DFT results

## Rh_6 cluster on the bare (0001) surface of hexagonal La<sub>2</sub>O<sub>3</sub>, energetically preferred 3D or upright adsorption geometry
r2SCAN+rVV10 results
minimum intra-cluster Rh-Rh bond length: 2.41 angstrom
min. distance to a surface oxygen atom: 2.02 angstrom
q<sub>B</sub>(cluster): -0.07 e
cluster net spin magnetic moment from Hirshfeld analysis: 3.9 μB
E<sub>adh</sub> (vs. isolated cluster at its as-adsorbed geometry, positive if bound): 7.55 eV